Calculated properties

CdPb₃Se₄ (space group P4/mmm); DFT (PBEsol); G_VRH 28.02 GPa; aggregate Young's modulus Y (VRH) 71.81 GPa; single-crystal elastic constant C11 90.69 GPa; single-crystal elastic constant C12 55.69 GPa; single-crystal elastic constant C13 17.35 GPa; single-crystal elastic constant C33 130.5 GPa